Calculated properties

1. diamond-cubic germanium, Bi–vacancy pair (Bi_Ge–Va_Ge), at the measured lattice, charge -2, spin 1/2, about Cs symmetry, nucleus: Ge with 4 Ge at 2.45 to 2.46 Å, 4.26 Å from the atom with the most spin, mean of 2 alike: r2SCAN on HSE06 geometries (remark: probably depends on the cell's size; sensitive to the k-mesh; the isotropic part lacks core polarization) isotropic ⁷³Ge hyperfine coupling a -4.21 MHz, axial ⁷³Ge hyperfine coupling b (A∥ = a + 2b) -1.11 MHz
2. pristine bixbyite-type In2O3(111), surface In atom (bonded to 4 O, and to O of the adsorbate; 0.9 Å below the adsorbate-free surface's top heavy atom) beside adsorbed atomic O, 0.56 nm⁻² coverage: HSE06 ΔSCF on r2SCAN+rVV10 geometries (remark: its calibration, in a metal, may not carry over; a bond of the surface opens) core-level In 3d5/2 binding energy (from the vacuum level of the adsorbate-free surface, calibrated to one measured line) 449.12 eV
3. an extra Ag atom in amorphous SiOₓ with x = 1.5, charge 0, mean over cells' lowest sites: r2SCAN+rVV10 on r2SCAN geometries (remark: not checked against measurements; the glass is a bond-switching model; charge or spin leaves the guest in some cells) solution energy (against bulk Ag) 2.17 eV, solution energy (against a free Ag atom) -1.00 eV
4. bare Ir(111), Cl atom (bonded to In) of intact adsorbed InCl3, coverage 0.98 per nm²: r2SCAN ΔSCF on r2SCAN+rVV10 geometries (remark: not checked against measurements; at best metastable, as a reacted form is lower) initial-state part of the Cl 2p3/2 shift (relative to Cl bonded to In in gaseous InCl3, after adding the adsorbate-free surface's work function) -0.69 eV
5. a-SiO2 with 4.1 surface OH sites per nm², band of the Si-O stretch of OH bonded to Si (the lower in wavenumber of 2 such; one mode per cell) at the reacting site before the step O-H* + O-SiCl3* → (O)2SiCl2* + HCl (earlier: SiCl4 binds at O-H and loses Cl as HCl), 1.5 nm² per periodic cell: r2SCAN+rVV10 (remark: one small patch, and a learned potential made the glass) mean length of the stretching bonds 1.628 Å, Cartesian force constant between the bond's two atoms (along the bond) 26.2 eV/Å²
6. interfacial As-vacancy–2H complex at the Al2O3/GaAs(001) interface with Ga termination, 1.7 Å inside GaAs from interface 1, the cation-terminated top GaAs (001) surface capped by Al2O3: TASK (remark: one site in one model; a metastable level in HSE06; the passivant doesn't stay bonded at the defect; the defect moves or rebonds away from this site; includes a wider rearrangement of the stack; its depth differs with its charge; the same calculation in HSE06 missed its lab check) transition level above valence band of GaAs (+3/+2) 0.62 eV
7. a-InGaZnO (In:Ga:Zn = 2:1:3), In atom (bonded to 5 O; to 6 O without the defect; 3.04 Å from the defect) at interstitial H (charge -1; as H on metal; nearest metals Zn at 1.7 Å, Zn at 1.7 Å, Zn at 2.5 Å, Zn at 2.7 Å and In at 3.0 Å): LAK on r2SCAN geometries (remark: such values missed their lab check, which had only other elements; a learned potential made the glass; usually not the lowest form at this charge; includes a lasting rearrangement of the glass) quadrupole coupling C_Q of ¹¹⁵In -290 MHz
8. amorphous Si3N4 with 4.3 NH2 and 4.3 NH per nm², etch step (*N)2(*NH)Si(OH) + H2O(g) → (*N)2Si(OH)2···*NH2 (H2O adding across the Si-N back bond (to *NH)), at the Si that starts bonded to O at 1.64, N at 1.71, N at 1.79 and N at 1.86 Å, 1.16 nm² cell: r2SCAN+rVV10 (remark: not checked against measurements; one patch of a glass that a learned potential made; one site of one small amorphous model; the surface is metastable, as it has a lower form) adsorption energy before reaction (negative if bound) -0.74 eV
9. palladium silicide (P-62m, no. 189), boron trapped by the silicon vacancy, the lowest of the inequivalent Si sites, B coordinated by 9 Pd, vacancy formation included, B referenced to α-rhombohedral B, removed Si to the pure element: DFT-r2SCAN (remark: not checked against measurements) solution energy (without zero-point energy) 1.78 eV
10. the 180° domain wall on (010) in polar orthorhombic (Pca21) HfO2, with the tetragonal pattern kept and the polar layers shifted by half a cell, at +1% biaxial strain across the polar axis: HSE06 on r2SCAN+rVV10 geometries (remark: not checked against measurements) barrier for the whole wall to move one step (with oxygen staying in its cation tetrahedron) 0.1 mJ/m²
11. a-InGaZnO (In:Ga:Zn = 3:2:1), O atom (bonded to 3 In and 1 Ga; 2.94 Å from the defect) at interstitial H (charge -1; as H on metal; nearest metals In at 1.8 Å, Ga at 2.5 Å, Zn at 2.7 Å, In at 3.0 Å and Ga at 3.1 Å): HSE06 on r2SCAN geometries (remark: such values missed their lab check; a learned potential made the glass; usually not the lowest form at this charge) quadrupole coupling C_Q of ¹⁷O 1.08 MHz
12. bare Al(111), ordered monolayer of the sulfonic acid C18H38O3S (R-SO3H → RSO3* + ½ H2, R = octadecyl): BEEF-vdW on rev-vdW-DF2 geometries (remark: not checked against measurements; a thicker slab binds a little more weakly; a small difference, which magnifies errors) reaction energy per added molecule (on going from 3.63 to 4.15 per nm², negative if favourable) -1.3 eV, reaction energy per added molecule (on going from 4.15 to 4.84 per nm², negative if favourable) -1.1 eV
13. molybdenum (Im-3m, no. 229), (100) cleavage through a layer of substitutional Li on Mo sites, Li coverage 2.52 atoms nm⁻² or 1 per 4 primitive 1×1 cells, no net cell charge, cleavage through a 1.58 Å interlayer gap: DFT-r2SCAN (remark: r2SCAN probably overstates the clean faces' magnetism) traction (at a rigid opening of 0.25 Å) 26.7 GPa, traction (at a rigid opening of 0.45 Å) 36.0 GPa, traction (at a rigid opening of 0.61 Å) 37.8 GPa, traction (at a rigid opening of 0.65 Å) 37.7 GPa, traction (at a rigid opening of 0.9 Å) 34.5 GPa, traction (at a rigid opening of 1.4 Å) 23.5 GPa
14. self-trapped holes (a peroxide at charge +2) in amorphous In-Ga-Zn oxide (In:Ga:Zn = 1:1:2), average for sites at the top of the valence band: DFT-r2SCAN (remark: a learned potential made the glass; not checked against measurements, and a related check on crystals missed) transition level above valence band (+2/0) -0.23 eV
15. non-crystalline Ga-Zn oxide of metal composition Ga:Zn = 2:1, Zn atom (bonded to 4 O; 3.30 Å from the defect) at an O vacancy holding two H (charge 0; as two H on metals; the missing O was bonded to 2 Ga and 1 Zn; nearest metals Ga at 2.0 Å, Zn at 2.0 Å, Ga at 2.3 Å, Ga at 3.2 Å and Ga at 3.2 Å): HSE06 on r2SCAN geometries (remark: such values missed their lab check; a learned potential made the glass) quadrupole coupling C_Q of ⁶⁷Zn -21.8 MHz
16. hexagonal gallium nitride, pair made of substitutional Mg on the Ga site and substitutional Mn on the Ga site (Mg_Ga–Mn_Ga), charge 0, spin 3/2, about Cs symmetry, nucleus: Ga with 4 N at 1.90 to 2.01 Å, 3.23 Å from the atom with the most spin, mean of 2 alike: DFT-HSE06 (remark: the isotropic part lacks core polarization) isotropic ⁶⁹Ga hyperfine coupling a 25.7 MHz, axial ⁶⁹Ga hyperfine coupling b (A∥ = a + 2b) 1.49 MHz
17. c-silicon, Zn at a substitutional site (Zn_Si): DD-RSH-CAM (remark: this charge state isn't settled) distance from the Zn atom to its nearest neighbour, Si (charge +1) 2.37 Å, displacement of the Zn atom from the lattice site (charge +1) 0.09 Å
18. amorphous Sc2O3, one H2 molecule, at one cell's bottleneck, in a ring of 4 Sc and 4 O atoms, centred 1.4 Å from the nearest atom of the undisturbed glass, closest contact H to O 1.59 Å: r2SCAN+rVV10 (remark: not checked against measurements; a learned potential made the glass; bonds of the glass change; for the intact gas, which may also react with the glass; a lower path may be missing) barrier to permeation (highest point of the easiest path through the glass, relative to the free gas) 2.02 eV, barrier to diffusion (highest point of the easiest path through the glass, relative to the lowest site) 1.89 eV, zero-point correction to the barrier to permeation 0.20 eV
19. C-type yttrium oxide, pair made of substitutional Ge on the Y site and substitutional Ge on the Y site (Ge_Y–Ge_Y), most stable geometry for each charge state: DFT-HSE06 (remark: not checked against measurements) relaxation volume (charge 0) -5.0 Å³, slope of the formation energy with tensile biaxial strain in the (001) plane (charge 0, minimum over orientations) 23 meV/%, slope of the formation energy with tensile biaxial strain in the (001) plane (charge 0, maximum over orientations) 66 meV/%, slope of the formation energy with tensile strain under uniaxial stress along [110] (charge 0, minimum over orientations) -10 meV/%, slope of the formation energy with tensile strain under uniaxial stress along [110] (charge 0, maximum over orientations) 53 meV/%
20. hydroxylated hexagonal La2O3(0001), with 10.0 OH per nm², surface O atom (bonded to 4 La; 3.4 Å below the adsorbate-free surface's top heavy atom) beside reacted ClF3 (split into ClF2 (on La) and F (on La)), coverage 0.83 per nm²: HSE06 ΔSCF on r2SCAN+rVV10 geometries (remark: its lab check passed, but had no case like this; one of several forms of this termination; the surface is metastable, as it has a lower form; other products may be lower; a little less sure, as it converged slowly) core-level O 1s binding energy (from the vacuum level of the adsorbate-free surface, calibrated to one measured line) 531.70 eV
21. SiFI* dissociation to SiI* + F* over Si-terminated HfSi(210) (lattice constants b < c < a): rev-vdW-DF2 (remark: not checked against measurements) reaction energy (each species adsorbed separately) -0.30 eV
22. carbon (Fd-3m, no. 227), pair made of Al at a substitutional site and Be at a substitutional site (Al_C–Be_C), charge 0, spin 1/2, about Cs symmetry, nucleus: C with 3 C at 1.50 to 1.53 Å and 1 Al at 1.87 Å, 2.78 Å from the atom with the most spin, mean of 2 alike: PBEsol on HSE06 geometries isotropic ¹³C hyperfine coupling a 13.7 MHz, axial ¹³C hyperfine coupling b (A∥ = a + 2b) 8.19 MHz, net spin on the atom (in its Voronoi cell) 0.069 electrons
23. Cu substituting for Co at the coincidence interface of Si-terminated CoSi2(111) with bcc Ta(110), 1.22 nm² of interface per solute atom, supercell with 5:8 surface cells, rotation angle 24.7°, in-plane strains in Ta of 0.5% and -1.5%: DFT-r2SCAN (remark: not checked against measurements; an idealized interface, with no sites tried inside the Ta; the conductor would break within itself first) free-surface segregation energy from a substitutional site in bulk CoSi2 (negative if bound) (solute on the CoSi2 fracture surface) -0.58 eV
24. excess nitrogen atom in a-W2C, averaged over cells: r2SCAN on a learned potential's geometries (remark: the chain of hops may not join up in DFT; a learned potential made the glass) mean hop length along the easiest endless path 1.5 Å
25. fluorinated wurtzite ZnO(0001), with 5.6 bridging F per nm², C atom (in C2H3O2; bonded to 3 H and C) of reacted acetic acid (split into C2H3O2 (on Zn) and H (on F)), 0.92 nm⁻² coverage: r2SCAN on r2SCAN+rVV10 geometries (remark: the slab has an unscreened polarization field; other products may be lower) Bader charge of C (ground state) -0.02 e, Bader charge of C (with the core hole, counting its charge) -1.11 e, adsorbate's gain of Bader electrons with the core hole (which overstates the charge transfer) 0.16
26. 2H-aluminum nitride, pair made of substitutional B on the Al site and substitutional B on the Al site (B_Al–B_Al), charge -1, spin 1/2, about C1 symmetry, nucleus: Al with 4 N at 1.89 to 1.92 Å, 3.1 Å from the atom with the most spin: r2SCAN on HSE06 geometries (remark: this charge is never the stable one) quadrupole coupling eQVzz/h of ²⁷Al 2.13 MHz, net spin on the atom (in its Voronoi cell) 0.015 electrons
27. HfO2:Y (Pca2₁, 12.5% cation-site substitution, 3.12% of O sites vacant for charge balance), 0% biaxial strain relative to the polar phase's (001) plane, lowest-energy orientation for this phase, one Hf28Y4O62 SQS cell: r2SCAN+rVV10 volume per cation site 33.87 Å³, mean in-plane stress (positive if tensile) 0.0 GPa
28. zirconia (Pca21, no. 29), substitutional Na on the Zr site (Na_Zr): DD-RSH-CAM displacement of the Na atom from the lattice site (charge +1) 0.25 Å
29. (Be, Hf) co-doped layered hexagonal AlN with 8.33% Be and 8.33% Hf on the cation sites, layers held flat, fully relaxed, single Al40Be4Hf4N48 SQS: DFT-PBEsol (remark: not checked against measurements) lattice constant a 3.309 Å, lattice constant c 4.229 Å
30. Y atom inserted into amorphous Si2N2O, charge state +3, averaged over the lowest-energy site in each cell: DFT-r2SCAN (remark: this method missed its lab check; a learned potential made the glass; the guest binds to a flaw of the glass in some cells) distance from Y to its nearest atom 2.10 Å
31. 4H-silicon carbide, pair made of substitutional Cl on the C site and substitutional P on the C site (Cl_C–P_C), 4H, charge -1, S = 1/2, hexagonal and quasi-cubic C sites, approx. C1 symmetry: PBEsol on HSE06 geometries (remark: probably depends on the cell's size) net spin on all the C atoms 0.30 electrons, net spin on all the Cl atoms 0.02 electrons, net spin on all the P atoms 0.00 electrons, net spin on all the Si atoms 0.68 electrons
32. zinc-blende indium phosphide (F-43m, no. 216), pair made of substitutional O on the P site and substitutional O on the P site (O_P–O_P), charge +2, C2v symmetry, local vibrational mode: the 3rd highest of 6, shared by the defect's O and O: DFT-r2SCAN (remark: the structure may be metastable in r2SCAN) isotope shift of the harmonic wavenumber (¹⁸O in place of ¹⁶O at both of the defect's O) -19.7 cm-1